Computed values

compound & system & method & length of the new Si-Si bond in the product (shorter of two) [Å] & length of the new Si-Si bond in the product (longer of two) [Å] \\
\hline
otherwise H-terminated Si(001)-(2×1) with rebonded SB steps & reaction Si3H8(g) → Si2H5* + SiH3* (dissociative adsorption) at two neighbouring rebonded atoms at a step's foot (bare Si and bare Si), in-plane supercell area 4.73 nm² & r2SCAN+rVV10 & 2.34 & 2.35 \\